{"compound": "Y3Zr2Sb3", "space_group": "P63/mcm, #193", "method": "r²SCAN+rVV10", "average imaginary part of the interband relative permittivity (800–2500 nm)": 23}
{"compound": "Ti5ZnSb3", "space_group": "P63/mcm, #193", "method": "r²SCAN", "average imaginary part of the interband relative permittivity (800–2500 nm)": 39}
{"compound": "Sc2SiP", "space_group": "Cmcm, #63", "method": "r²SCAN", "average imaginary part of the interband relative permittivity (800–2500 nm)": 15}
{"compound": "LaRu2In2B", "space_group": "P4/mmm, #123", "method": "r²SCAN", "average imaginary part of the interband relative permittivity (800–2500 nm)": 28}